Calculated properties

Calculations on In on Hf's site next to a vacancy of O in monoclinic HfO2 in P21/c (charge +2, spin 1/2, on the O site with 3 Hf at a mean 2.08 Å, about C1 symmetry, nucleus: Hf with 7 O at 2.04 to 2.27 Å, 2.27 Å from the atom with the most spin) with HSE06 (remark: the isotropic part lacks core polarization) yield an isotropic hyperfine coupling constant of ¹⁷⁷Hf of -17.2 MHz and an axial part (A∥ − A_iso)/2 of the ¹⁷⁷Hf hyperfine tensor of -0.71 MHz.